Computed values

V3O4 (vanadium oxide) (I41md, No. 109)
functional: HSE06 hybrid DFT
mean altermagnetic spin-splitting energy calculated with the HSE06 hybrid functional: 0.082 eV

Ca4RuO6 (calcium ruthenium oxide) (R-3c, No. 167)
functional: HSE06 hybrid DFT
mean altermagnetic spin-splitting energy calculated with the HSE06 hybrid functional: 0.001 eV

Cs7KTl4Mn4Br12Cl12 (C2, No. 5)
functional: HSE06 hybrid DFT
mean altermagnetic spin-splitting energy calculated with the HSE06 hybrid functional: 0.168 eV

Fe2VO5 (P21/c)
functional: HSE06 hybrid DFT
mean altermagnetic spin-splitting energy calculated with the HSE06 hybrid functional: 0.048 eV

GaV2O4 (gallium vanadium oxide) (I41/amd, No. 141)
functional: HSE06 hybrid DFT
mean altermagnetic spin-splitting energy calculated with the HSE06 hybrid functional: 0.153 eV

calcite-type iron borate
functional: HSE06 hybrid DFT
mean altermagnetic spin-splitting energy calculated with the HSE06 hybrid functional: 0.065 eV

Mn2SiTeF6 (Fdd2)
functional: HSE06 hybrid DFT
mean altermagnetic spin-splitting energy calculated with the HSE06 hybrid functional: 0.035 eV

KNa2NiO2 (potassium sodium nickel oxide) (I4/mmm, No. 139)
functional: a test of r²SCAN's magnetic order (no splitting calculated)
mean altermagnetic spin-splitting energy calculated with the HSE06 hybrid functional: 0.000 eV

Fe3VSeS3 (Cc, No. 9)
functional: HSE06 hybrid DFT
mean altermagnetic spin-splitting energy calculated with the HSE06 hybrid functional: 0.054 eV

iron carbodiimide (P63/mmc, No. 194)
functional: HSE06 hybrid DFT
mean altermagnetic spin-splitting energy calculated with the HSE06 hybrid functional: 0.046 eV

Ni2MnO2(BO3) (P21/m, No. 11)
functional: a test of r²SCAN+U's magnetic order (no splitting calculated)
mean altermagnetic spin-splitting energy calculated with the HSE06 hybrid functional: 0.000 eV

NiFeHTeO6 (P21, No. 4)
functional: HSE06 hybrid DFT
mean altermagnetic spin-splitting energy calculated with the HSE06 hybrid functional: 0.062 eV

TmVO3 (thulium vanadium oxide) (Pnma, No. 62)
functional: HSE06 hybrid DFT
mean altermagnetic spin-splitting energy calculated with the HSE06 hybrid functional: 0.016 eV

Cs2TlNiBr3Cl3 (I4/mmm, No. 139)
functional: HSE06 hybrid DFT
mean altermagnetic spin-splitting energy calculated with the HSE06 hybrid functional: 0.032 eV

β-Fe2O(PO4) (I41/amd)
functional: a study of an altermagnet's splitting in HSE06 (with r²SCAN+U's k-mesh correction)
remark: from a coarse k-mesh
mean altermagnetic spin-splitting energy calculated with the HSE06 hybrid functional: 0.296 eV

CsVSe2 (cesium vanadium selenide) (I-42d, No. 122)
functional: a test of r²SCAN+rVV10's magnetic order (no splitting calculated)
remark: not an altermagnet
mean altermagnetic spin-splitting energy calculated with the HSE06 hybrid functional: 0.000 eV